Simulation summary

When La3Y2Ir2 (C2/m) is calculated with r²SCAN, the NN Y–Ir separation is 2.81 Å and the NN La–Ir separation is 2.94 Å. When GdCoC2 (Amm2) is calculated with r²SCAN, the C–C nearest-neighbor distance is 1.37 Å, the NN Co–C separation is 1.94 Å and the NN Gd–C separation is 2.66 Å. When BaLuAgSe2S (Cmcm) is calculated with r2SCAN+rVV10, the NN Ag–S separation is 2.52 Å, the NN Ag–Se separation is 2.59 Å, the NN Lu–S separation is 2.77 Å and the NN Ba–S separation is 3.15 Å. We ran r²SCAN on LaY4 (R-3m) and found that its Y–Y nearest-neighbor distance is 3.61 Å and its La–La nearest-neighbor distance is 3.65 Å.